Simulation summary

trigonal Cs4Zr5O12 (P-3m1) | r2SCAN+rVV10 | net moment 0.00 μB/atom
rhombohedral Mg14Sb9 (R-3m) | r2SCAN+rVV10 | net moment 0.00 μB/atom
CaYHf3N5 (R3m) | DFT-r2SCAN | net moment 0.00 μB/atom
monoclinic RaAgAuGeS4 (C2) | DFT-r2SCAN | net moment 0.00 μB/atom
rhombohedral Sc3CNCl2 (R3m) | r2SCAN+rVV10 | net moment 0.00 μB/atom
orthorhombic Nb2CS2 (Cmmm) | DFT-r2SCAN | net moment 0.00 μB/atom
tetragonal KBa3SrSiS4 (I-4) | DFT-r2SCAN | net moment 0.00 μB/atom
monoclinic CsBa2AgHg2Te2Se2F2 (Cm) | DFT-r2SCAN | net moment 0.00 μB/atom